Calculated properties

Q: What does PET-OMat-S (machine-learned potential) give for intermetallic La2Ni2Zn (C2/m, #12)?
A: The average volume per atom is 20.6 Å³ per atom.

Task: estimate the rVV10 result for Zn6Te5S (Cm, #8) (biaxial ε∥ = +1%, (001) plane) (remark: without LO-TO splitting).
Answer: highest phonon wavenumber at q = 0 (without LO–TO splitting) 247 cm⁻¹

Task: estimate the GAM result for cristobalite-type AlPO4 (I-4, #82) (+0.75% [100] uniaxial strain).
Answer: strain energy -0.097 meV per atom and longitudinal stress in uniaxial tension (+) or compression (−) 0.404 GPa

Q: What does r2SCAN+SOC give for LuScCF2 (C2/m)?
A: The calculated energy gap is 1.08 eV.

Task: estimate the PBEsol result for CsLiI2 (P4/nmm) (+3% uniaxial strain along [001]).
Answer: low-frequency dielectric constant 8.6

Task: estimate the HSE06 result for intermetallic Mo6CuAg (Pm-3, #200).
Answer: formation enthalpy 0.39 eV per atom

Q: What does MACE-MPA-0 (machine-learned potential) give for ordered AlP0.5Sb0.5 (R3m, #160) (+0.75% [0001] uniaxial strain)?
A: The average volume per atom is 24.9 Å³ per atom.

Task: estimate the r2SCAN result for InGaV2O8 (C2/m).
Answer: formation enthalpy -2.31 eV per atom

Task: estimate the PBEsol result for intermetallic Mg6IrAg2 (P-3m1, #164).
Answer: average volume per atom 18.1 Å³ per atom

Task: estimate the r2SCAN result for RuGeSi (P-62m, #189).
Answer: average volume per atom 14.6 Å³ per atom

Task: estimate the TM result for intermetallic Sr2Pd2Ag (Immm, #71) (under +1.5% shear between [010] and [100]).
Answer: near-Fermi-level density of states (DOS, window half-width ≈ 0.2 eV) 0.345 states/eV per atom, strain energy 0.688 meV per atom and τ 0.602 GPa

Task: estimate the r2SCAN result for intermetallic CaLa2Cu (R-3m, #166).
Answer: lowest Γ-point phonon frequency excluding acoustic modes (imaginary reported as negative) 39.62 cm⁻¹

Task: estimate the HSE06 result for InGaBAlP4 (Pm, #6).
Answer: calculated lowest direct band-gap energy E_dir 1.239 eV

Q: What does rVV10 give for K2NiF4-type Ba2ZrO4 (biaxially strained by -4.5% in the (001) plane, cell otherwise fixed)?
A: The strain energy is 71.83 meV per atom and the mean biaxial stress (tension positive) is -16.52 GPa.

Task: estimate the HSE06 result for PtRu3 (Pm-3m).
Answer: average volume per atom 13.6 Å³ per atom

Task: estimate the PBEsol+DMFT result for niobium cobalt silicide (NbCo3Si4) (R3, #146).
Answer: calculated energy gap 0.00 eV

Q: What does PBEsol give for beryllium zinc sulfide (BeZn3S4) (P-4m2, #115)?
A: The formation enthalpy is -0.88 eV per atom.

Task: estimate the rSCAN result for CrAl (Pm-3m) (remark: not the ground state).
Answer: net spin moment 1.42 μB/atom

Task: estimate the GFN1-xTB (tight binding) result for PbSi4C5 (I-4m2, #119) (remark: without LO-TO splitting).
Answer: highest phonon wavenumber at q = 0 (without LO–TO splitting) 733 cm⁻¹

Q: What does HSE06 give for SnZrICl5 (P1, #1) (remark: doubtful: this method may have relaxed the cell to another structure than the given one)?
A: The electron effective mass m* is 1.02 m₀.

Task: estimate the PET-OMAD-S (machine-learned potential) result for ordered GaSe0.5S1.5 (P1, #1).
Answer: maximum zone-centre vibrational frequency of the computational cell 378.9 cm⁻¹ and ΔE_mix vs. P1 GaSe2 and P1 GaS2 -18.72 meV per atom

Task: estimate the r2SCANh+SOC result for RbAg2YCl6 (R-3) (on the lattice of KAg2YCl6).
Answer: calculated lowest direct band-gap energy E_dir 4.607 eV

Task: estimate the HSE06 result for BiScSeTe2 (R-3m, #166) (remark: doubtful: it includes the strain energy of another functional's geometry).
Answer: formation enthalpy -0.91 eV per atom

Q: What does PBEsol give for half-Heusler TiCoSb (-3% [110] uniaxial strain, lateral dimensions fixed)?
A: The strain energy is 12.79 meV per atom and the longitudinal stress in uniaxial tension (+) or compression (−) is -8.538 GPa.